DFT results

Li3Fe2(PO4)2F2 in P-1 | DFT-HSE06 | theoretical minimum direct band gap: 1.27 eV
PdTcF6 in R-3, #148 | DFT-HSE06 | theoretical minimum direct band gap: 3.38 eV
Ge3SeS2 in P21/m | DFT-HSE06 | theoretical minimum direct band gap: 1.28 eV | theoretical band gap with SOC: 0.89 eV
ordered W0.5Mo0.5TeSe in P-6m2, #187 | DFT-HSE06 | theoretical minimum direct band gap: 1.06 eV | theoretical band gap with SOC: 0.87 eV | theoretical SOC-corrected minimum direct gap: 0.87 eV
Rb2Cu3PuF12 in P-1, #2 | r²SCAN+U | theoretical minimum direct band gap: 1.08 eV | theoretical band gap with SOC: 1.06 eV
K2SnGeCl6 in R3 | DFT-HSE06 | theoretical minimum direct band gap: 3.11 eV | theoretical band gap with SOC: 2.95 eV | theoretical SOC-corrected minimum direct gap: 2.95 eV
Sr2RhTaO6 in I4/m, #87 | DFT-HSE06 | theoretical minimum direct band gap: 3.05 eV | theoretical band gap with SOC: 2.99 eV | theoretical SOC-corrected minimum direct gap: 3.00 eV
C6H18AsCl2NSi2 in P-1 | DFT-HSE06 | theoretical minimum direct band gap: 4.84 eV | theoretical band gap with SOC: 4.81 eV
MgRuCl6 in P-31m | DFT-HSE06 | theoretical minimum direct band gap: 1.88 eV
SnTeS4 in P2/m | DFT-HSE06 | theoretical minimum direct band gap: 1.68 eV | theoretical band gap with SOC: 1.28 eV | theoretical SOC-corrected minimum direct gap: 1.62 eV
SrAgVO4 in P21/m | DFT-HSE06 | theoretical minimum direct band gap: 4.03 eV | theoretical band gap with SOC: 4.00 eV
Li2CeLuF8 in I-4, #82 | DFT-HSE06 | theoretical minimum direct band gap: 4.87 eV